[r2SCAN] tetragonal RuNb4Ta4 (I4/mmm, no. 139): quadrupole coupling size (Nb) = 15.8 MHz, highest NQR line (Nb) = 2.63 MHz, field gradient Vzz (Ru) = 7.96 ×10²¹ V/m², field gradient's asymmetry (Ru) = 0.00, quadrupole coupling size (Ru) = 88.5 MHz, highest NQR line (Ru) = 26.6 MHz